First-principles data

crystal & symmetry & functional & formation enthalpy [eV atom⁻¹] \\
\hline
Mg5BeS3Te3 & Cm & r²SCAN & -1.22 \\